Crystal & Symmetry & Case & Theory & Remark & Result \\
\hline
ferroelectric orthorhombic HfO$_{2}$ & - & Ti$_{\mathrm{Hf}}$, net spin 1 μB at charge +1 and 0 μB at charge 0 & HISS & the same atoms are lower as another defect; such values missed their lab check & vertical emission energy for radiative capture of an electron by the defect in charge state +1 4.51 eV; vertical photoionisation energy for hole release from charge state +1 2.45 eV \\
a single Ru adatom on bare monoclinic ZrO2(-111) & - & unreacted with the surface & HSE06+D3(BJ)//r²SCAN+rVV10 & the same calculation in r2SCAN+rVV10 missed its lab check; rests on an intact structure that is metastable against reacting with the surface; the program warned about an electronic state & adatom adsorption energy vs. free atom, sign chosen so that positive means bound 2.26 eV \\
CH$_{2}$ on Si-terminated HfSi(210) (b < c < a setting) & - & - & optB88-vdW//rev-vdW-DF2 & the same calculation in rev-vdW-DF2 missed its lab check & formation energy w.r.t. CH$_{4}$(g) + H$_{2}$(g) 0.58 eV \\
P63mc 4H-SiC with 1.56% substitution of C by P (7.6×10²⁰ cm⁻³) & - & periodic array of neutral dopants, site beside 4 Si (hexagonal), at the undoped r2SCAN lattice, site symmetry 3m, no spin-orbit coupling & LAK on r²SCAN geometries & not checked against measurements; another form is close in energy, and other methods may prefer it & number of free electrons per dopant atom 1 \\
intermediate in the aqueous cleavage of the Si-O bond of Si(CH3)(OH)2-OSi(OH)3 (a cluster model of a low-k organosilicate) by HF & - & 3 further explicit waters, etchant at 1 mol/L, associative path; at this point: adduct & ωB97M-V/SMD//B3LYP-D4 & - & Wiberg bond order (WBO) of the silicon–oxygen bond to the leaving group 0.49; IAO partial charge of the central Si 1.83 e; intrinsic atomic orbital (IAO) charge of the departing oxygen -1.03 e; Wiberg index of the Si–F bond just formed 0.46 \\
the reaction SiCl3N(CH3)2* → SiCl2N(CH3)2* + Cl* on Si-terminated tetragonal MoSi2(112) & - & - & rev-vdW-DF2 & the saddle is mainly another motion than the bond's breaking & Si-Cl bond length in the transition state (breaking bond) 2.20 Å; TS imaginary mode frequency with a frozen slab (absolute value) 36 cm^-1; net adsorbate charge at the transition state from Bader analysis -0.70 e; zero-point energy correction to the forward activation energy -0.03 eV \\
an O vacancy near the interface of amorphous HfO2 on monolayer MoS2 & - & 2.1 Å into the amorphous HfO2 from interface 1, at a site bonded to 3 Hf & HISS & one site in one model; shallow levels aren't counted; a lower structure may be missing & lowest-energy charge state throughout the monolayer MoS$_{2}$ gap 2 e \\
bare Mo(110) slab & - & reaction Mo-[C5H13O2Si]* + MoO2Cl2 → Mo-MoOCl2(O[C5H13O2Si])* at a full inhibitor layer of trimethoxy(propyl)silane (bound by Si(nPr)(OMe)3 → SiC5H13O2* + CH2O* + ½ H2; 2.0 per nm²), 1.54 nm² cell, gas at 10 Pa & transition-state theory on rev-vdW-DF2//r²SCAN+rVV10 & not checked against measurements; from a constrained structure, not a true saddle; the adsorbed precursor is ionized, so this holds only at about one per cell; the top may be a constrained point on the way into the layer; with estimated vibrations & log10[k(400 °C)/s⁻¹] for the adsorbed precursor state reacting 8.4 \\
adsorbate-free α-Al$_{2}$O$_{3}$(0001) & - & reaction Al* + Hacac(g) → Al(acac)* + H* (on O) at a top Al atom (originally bonded to 3 O), 1.37 nm² cell & r²SCAN+rVV10 & not checked against measurements & energy of reaction for ligand uptake -3.13 eV \\
gas-phase reaction MoH2(EtCp)2 → MoH(EtCp)2 + H & - & - & a collision-limit estimate on PBE0-D3(BJ) with Lindemann falloff & not checked against measurements & log10 of the upper limit to the rate constant in s⁻¹ at 300 °C in 100 Pa of N$_{2}$ -7.7 \\
reactant complex of the gas-phase reaction Mo(N(CH3)2)4 + HOSiH2OSiH2OH → Mo(OSiH2OSiH2OH)(N(CH3)2)3 + HN(CH3)2 & - & singlet; second reactant: a molecular model of a pair of neighbouring silanols; surface modeled: silica & r²SCAN-D4//ωB97X-D3(BJ) & not checked against measurements & ΔH(298 K) relative to separated reactants -63.5 kJ mol⁻¹ \\
Cu(hfac)2 adsorbed on Al-terminated θ-CuAl2(001) precovered with 3.8 CH3 per nm² & - & 1.83 nm² cell, hfac: hexafluoroacetylacetonate & rev-vdW-DF2 & this method missed its lab check on clean surfaces; the surface itself rearranges; it may split as it lands; the search may have missed a lower arrangement of the layer & surface binding energy of the adsorbate, E$_{b}$ (negative if bound) -5.69 eV \\
amorphous organosilicate dielectric (SiCOH) averaging 0.67 methyl groups per silicon atom (simulated as Si$_{27}$C$_{18}$O$_{45}$H$_{54}$) & - & reaction Si-O + H2O → Si-OH + H-O of one molecule with one Si-O bond, at one 1.63 Å bond picked for a low transition state, with the attacked Si bonded to 4 O, and the leaving O to 2 Si at an angle of 126° to the bond & r²SCAN+rVV10 & this method missed its lab check on reaction energies; the glass is a bond-switching model & change in Gibbs free energy on reaction at 1 bar per gaseous species and 25 °C 0.14 eV; change in Gibbs free energy on reaction at 1 bar per gaseous species and 400 °C 0.71 eV; change in Gibbs free energy on reaction at 1 bar per gaseous species and 900 °C 1.42 eV \\
polar-face SiO$_{2}$/4H-SiC interface model 3 & - & mean line of the regular O atoms inside the amorphous SiO2 in a stack & PBEsol on HSE06 geometries & one small model of the interface & standard deviation of the site-resolved initial-state O 1s XPS shifts 0.10 eV \\
reactant complex of the gas-phase ligand exchange Ir(MeCp)(chd) + AlH3 → IrH(chd) + AlH2(MeCp) & - & singlet; chd: 1,3-cyclohexadiene & PW6B95-D3(BJ)//ωB97X-D3(BJ) & not checked against measurements & ΔH(298 K) relative to separated reactants -63.8 kJ mol⁻¹ \\
AlSb & F-43m & vacancy on Sb's site, charge +3, no free-carrier scattering, 1e20 defects/cm³ & PBEsol (partly with r²SCAN force constants) + T-matrix and Boltzmann transport & the same calculation in r2SCAN missed its lab check on dopants that give free carriers; the defect's scattering is probably a little low; a lower structure may have been missed; this charge state may not be the stable one & 300 K lattice thermal conductivity with phonon MFPs boundary-limited to 20 nm 2.67 W/mK; 300 K lattice thermal conductivity with phonon MFPs boundary-limited to 100 nm 4.27 W/mK; 300 K lattice thermal conductivity with phonon MFPs boundary-limited to 1000 nm 6.49 W/mK \\
TaNF/ε-TaN(10-11) (N-terminated surface) & - & - & rev-vdW-DF2 & - & shortest Ta–N bond length between adsorbate and surface 1.97 Å; shortest bond from adsorbate Ta to surface Ta 2.87 Å; shortest N–Ta bond length between adsorbate and surface 2.11 Å; Ta-F bond length of the adsorbed species 1.90 Å; Ta-N bond length of the adsorbed species 1.89 Å \\
shorted capacitor of wurtzite Al0.67Sc0.33N (0001) on Ti-ended TiN(111) and under Ru(0001) & - & 8 cation planes thick, ordered alloy with zigzag chains of the rarer cation, rock-salt TiN and hcp Ru strained to fit the film, abrupt single-domain model, polarized away from the top interface, planes counted from the interface that the polarization points away from & r²SCAN+rVV10 & not checked against measurements; the bottom electrode is strained by up to 5.6% & N(E$_{F}$) in cation plane 7 0.0072 per eV per cation; N(E$_{F}$) in cation plane 8 0.027 per eV per cation \\
GaAs & P6$_{3}$mc & twin-like I3 (T2) stacking fault on (0001) planes & HSE06 on r²SCAN geometries & not checked against measurements & fault energy per unit area -49.8 mJ/m² \\
an antiparallel bilayer of HfS2 on GaS in AbbA CbA stacking & - & sites lettered from the bottom, anions in capitals, strained to a common lattice & rev-vdW-DF2 & not checked against measurements; sensitive to the choice of valence shells & E − E(AbbA BaC) -15.26 meV per unit cell; vdW gap d$_{vdW}$ (atomic plane to atomic plane) 2.996 Å \\
ScCl* on ScSi(010) (Sc/Si termination, cell with c < a < b) & - & - & optB88-vdW//rev-vdW-DF2 & the same calculation in rev-vdW-DF2 missed its lab check; the program warned about an electronic state & reaction energy of formation from solid scandium, gaseous HCl and gaseous H$_{2}$ -1.89 eV \\
aqueous conversion of [Zr(HPO4)(OH)2(H2O)3] (pentagonal bipyramidal, singlet, ligand bound by 2 phosphoryl O, protonated at phosphoryl O) to [Zr(H2PO4)(OH)3(H2O)2] (octahedral, singlet, ligand bound by 1 phosphoryl O, protonated at phosphoryl O ×2) & - & balanced by liquid water; ligand, in any protonation state: phosphate & PBE0-D3(BJ)/SMD//B3LYP-D4 with no outer waters & not checked against measurements & standard Gibbs energy change at 25 °C -6.2 kJ mol⁻¹ \\
gas-phase ion-pair formation e⁻ + ZnCl2(OMe2) → ZnCl2⁻ + Me2O⁺ + e⁻ & - & - & ωB97M-V//ωB97X-D3(BJ) & not checked against measurements & thermodynamic energy threshold E$_{thr}$ at 0 K 9.36 eV \\
alpha-Ga$_{2}$O$_{3}$ & R-3c & P$_{\mathrm{O}}$, charge -1, no free-carrier scattering, averaged over directions & HSE06 (partly with r²SCAN force constants) + T-matrix and Boltzmann transport & the same calculation in r2SCAN missed its lab check on dopants that give free carriers; the defect's scattering is probably a little low & phononic thermal conductivity at 300 K with 1 × 10¹⁷ defects per cubic centimeter 14.7 W/mK; lattice thermal conductivity at 300 K for a defect concentration of 1 × 10¹⁸ cm⁻³ 14.6 W/mK; lattice thermal conductivity at 300 K for a defect concentration of 1 × 10¹⁹ cm⁻³ 14.2 W/mK; lattice thermal conductivity κ$_{L}$ (300 K, 1e20 defects/cm³) 11.4 W/mK; phonon heat conductivity for 1 × 10²¹ defects per cubic centimeter at 300 K 6.24 W/mK \\